Crystal	Space group	System	Method	Remark	Result
CdCuOS	P4/nmm	-1.5% (100) biaxial strain	SevenNet-0 (machine-learned potential)	without LO-TO splitting	top optical phonon 520 cm⁻¹
Cs$_{2}$K$_{2}$ZnP$_{2}$	R$\bar{3}$m	+0.75% (11$\bar{2}$0) biaxial strain	DFT-PBEsol	doubtful	static permittivity 9.6